DFT results

Formula	Symmetry	Functional	Result	experiment
ZnAl2SiN4	Pmc21	r²SCAN	lattice thermal conductivity along a at 300 K by the Boltzmann equation in r2SCAN 58.39 W/(m K); lattice thermal conductivity along b at 300 K by the Boltzmann equation in r2SCAN 54.79 W/(m K); lattice thermal conductivity along c at 300 K by the Boltzmann equation in r2SCAN 51.62 W/(m K); free path beyond which half of the heat is carried at 300 K by the Boltzmann equation in r2SCAN 384.7 nm; mean lattice thermal conductivity with one isotope of each element at 300 K by the Boltzmann equation in r2SCAN 57.57 W/(m K); share of the heat-carrying phonons' scattering that is by four-phonon collisions at 300 K by the Boltzmann equation in r2SCAN 2.2 %	-
monoclinic LaNbO4	-	r²SCAN	lattice thermal conductivity along a at 300 K by the Boltzmann equation in r2SCAN 2.82 W/(m K); lattice thermal conductivity along b at 300 K by the Boltzmann equation in r2SCAN 2.23 W/(m K); lattice thermal conductivity along c at 300 K by the Boltzmann equation in r2SCAN 3.16 W/(m K); free path beyond which half of the heat is carried at 300 K by the Boltzmann equation in r2SCAN 4.8 nm; mean lattice thermal conductivity with one isotope of each element at 300 K by the Boltzmann equation in r2SCAN 2.74 W/(m K); share of the heat-carrying phonons' scattering that is by four-phonon collisions at 300 K by the Boltzmann equation in r2SCAN 22.1 %	-
RbAuAl2Te4	P1	r²SCAN	lattice thermal conductivity along a at 300 K by the Boltzmann equation in r2SCAN 0.25 W/(m K); lattice thermal conductivity along b at 300 K by the Boltzmann equation in r2SCAN 0.18 W/(m K); lattice thermal conductivity along c at 300 K by the Boltzmann equation in r2SCAN 0.32 W/(m K); free path beyond which half of the heat is carried at 300 K by the Boltzmann equation in r2SCAN 11.4 nm; mean lattice thermal conductivity with one isotope of each element at 300 K by the Boltzmann equation in r2SCAN 0.24 W/(m K); share of the heat-carrying phonons' scattering that is by four-phonon collisions at 300 K by the Boltzmann equation in r2SCAN 17.5 %	-
Sr2AgSc2Ge2VO12	Ibca	r²SCAN	lattice thermal conductivity along a at 300 K by the Boltzmann equation in r2SCAN 2.77 W/(m K); lattice thermal conductivity along b at 300 K by the Boltzmann equation in r2SCAN 2.98 W/(m K); lattice thermal conductivity along c at 300 K by the Boltzmann equation in r2SCAN 3.22 W/(m K); free path beyond which half of the heat is carried at 300 K by the Boltzmann equation in r2SCAN 51.8 nm; mean lattice thermal conductivity with one isotope of each element at 300 K by the Boltzmann equation in r2SCAN 3.00 W/(m K); share of the heat-carrying phonons' scattering that is by four-phonon collisions at 300 K by the Boltzmann equation in r2SCAN 7.4 %	-
Ga2GeTe	I-42d	r2SCAN+rVV10	lattice thermal conductivity along a at 300 K by the Boltzmann equation in r2SCAN 11.05 W/(m K); lattice thermal conductivity along b at 300 K by the Boltzmann equation in r2SCAN 11.05 W/(m K); lattice thermal conductivity along c at 300 K by the Boltzmann equation in r2SCAN 9.56 W/(m K); free path beyond which half of the heat is carried at 300 K by the Boltzmann equation in r2SCAN 90.9 nm; mean lattice thermal conductivity with one isotope of each element at 300 K by the Boltzmann equation in r2SCAN 10.88 W/(m K); share of the heat-carrying phonons' scattering that is by four-phonon collisions at 300 K by the Boltzmann equation in r2SCAN 10.9 %	-
IrPTe	Pbca	r²SCAN	lattice thermal conductivity along a at 300 K by the Boltzmann equation in r2SCAN 27.49 W/(m K); lattice thermal conductivity along b at 300 K by the Boltzmann equation in r2SCAN 29.72 W/(m K); lattice thermal conductivity along c at 300 K by the Boltzmann equation in r2SCAN 17.05 W/(m K); free path beyond which half of the heat is carried at 300 K by the Boltzmann equation in r2SCAN 119.5 nm; mean lattice thermal conductivity with one isotope of each element at 300 K by the Boltzmann equation in r2SCAN 26.63 W/(m K); share of the heat-carrying phonons' scattering that is by four-phonon collisions in r2SCAN at 300 K 5 %	-
MgSiO3 post-perovskite	-	r²SCAN	lattice thermal conductivity along a at 300 K by the Boltzmann equation in r2SCAN 25.45 W/(m K); lattice thermal conductivity along b at 300 K by the Boltzmann equation in r2SCAN 9.96 W/(m K); lattice thermal conductivity along c at 300 K by the Boltzmann equation in r2SCAN 15.89 W/(m K); free path beyond which half of the heat is carried at 300 K by the Boltzmann equation in r2SCAN 12.2 nm; mean lattice thermal conductivity with one isotope of each element at 300 K by the Boltzmann equation in r2SCAN 17.43 W/(m K); share of the heat-carrying phonons' scattering that is by four-phonon collisions at 300 K by the Boltzmann equation in r2SCAN 9.1 %	MgSiO3 (enstatite, Pbca): thermal conductivity 4.47 W/(m K) (293 K), thermal conductivity 4.5 W/(m K) (298 K, average of literature measurements, mostly 20-35 C)
chalcopyrite ZnSnAs2	I-42d	r2SCAN+rVV10	lattice thermal conductivity along a at 300 K by the Boltzmann equation in r2SCAN 17.69 W/(m K); lattice thermal conductivity along b at 300 K by the Boltzmann equation in r2SCAN 17.69 W/(m K); lattice thermal conductivity along c at 300 K by the Boltzmann equation in r2SCAN 18.68 W/(m K); free path beyond which half of the heat is carried at 300 K by the Boltzmann equation in r2SCAN 249.9 nm; mean lattice thermal conductivity with one isotope of each element at 300 K by the Boltzmann equation in r2SCAN 18.51 W/(m K); share of the heat-carrying phonons' scattering that is by four-phonon collisions at 300 K by the Boltzmann equation in r2SCAN 11.9 %	thermal conductivity 15 W/(m K) (chalcopyrite, 300 K)